We ran r2SCAN+rVV10 on tetrakis(dimethylamido)molybdenum adsorbed on a full inhibitor layer of acetylacetone (enol) (bound by Hacac + OH* → C5H7O2* + H2O; 3.6 per nm²), less one molecule per cell, on amorphous Al₂O₃ surface with an OH density of 7.2 nm⁻² (simulation cell cross-section 1.11 nm²) (remark: one patch of a glass that a learned potential made; the slab has a lower form) and found that its minimum Mo(molecule)–H(inhibitor) distance is 3.11 Å, its height of the precursor's Mo relative to the undisturbed layer's topmost non-H atom is 1.1 Å and its total Bader charge of the adsorbed molecule is 0.02 e. When MoOCl4 adsorbed on a full inhibitor layer of butanal (bound by butanal → C4H7O* + ½ H2; 5.9 per nm²), less one molecule per cell, on clean Mo(110) (simulation cell cross-section 1.54 nm²) is calculated with r2SCAN+rVV10 (remark: it binds more strongly between the inhibitors; the adsorbed precursor is ionized, so this holds only at about one per cell), the minimum Mo(molecule)–H(inhibitor) distance is 2.99 Å, the height of the precursor's Mo relative to the undisturbed layer's topmost non-H atom is 1.0 Å and the total Bader charge of the adsorbed molecule is -0.85 e.